Calculations on NiBi3 (Pnma) (r2SCAN structure, axes b < a < c) with HSE06 + Boltzmann transport with a constant mean free path (remark: the same calculation in r2SCAN missed its lab check; without dispersion, so weakly bound layers or chains may lie too far apart; so anisotropic that a polycrystal's value can lie far from the mean) yield an apparent carrier density 1/(e·abs(⟨R$_H$⟩)) at 295 K of 1.65 ×10²² cm⁻³ and a Hall mobility per nm of mean free path at 295 K of 1.65 cm²/Vs.